Computed values

tetragonal (P42/nmc) ZrO2:Be with Be at a cation-site fraction of 6.25% and compensating V_O at an O-site fraction of 3.12%, zero pressure, one Zr30Be2O62 SQS
functional: r2SCAN+rVV10
remark: this method missed its lab check
mean static permittivity (at fixed strain): 37.5
lowest principal static permittivity (at fixed strain): 20.0
middle principal static permittivity (at fixed strain): 39.6
highest principal static permittivity (at fixed strain): 52.9

amorphous oxide with a metal composition of In:Ga:Zn = 4:2:3, O atom (bonded to 2 In and 1 Ga; 3.18 Å from the defect) at interstitial H (charge +1; as a hydroxyl; nearest metals In at 2.7 Å, Ga at 2.7 Å, In at 2.8 Å, In at 2.8 Å and Ga at 3.2 Å)
functional: HSE06 on r2SCAN geometries
remark: such values missed their lab check; a learned potential made the glass; the sign means little, as η is near 1
quadrupole coupling C_Q of ¹⁷O: 3.35 MHz

elementary reaction SiI* → I* + Si* on the Si-terminated (011) surface of PtSi in the b < a < c axis setting
functional: rev-vdW-DF2
Si-I distance in the transition state (breaking bond): 2.63 Å
magnitude of the transition state's imaginary frequency (rigid slab): 24 cm-1
net Bader charge on the adsorbate in the transition state: 0.30 e
zero-point correction to the forward barrier: -0.01 eV

reaction [RuCl2(CO)3]2(g) + 5 SiH4(g) → Ru2Si3(s) + 2 SiCl2(g) + 6 CO(g) + 10 H2(g)
functional: rev-vdW-DF2
remark: this method missed its lab check, putting depositions too far uphill
electronic reaction energy: 2.33 eV
reaction free energy with each gas at 1 bar (200 °C): -5.92 eV
reaction free energy with each gas at 1 bar (300 °C): -7.47 eV
reaction free energy with each gas at 1 bar (400 °C): -9.03 eV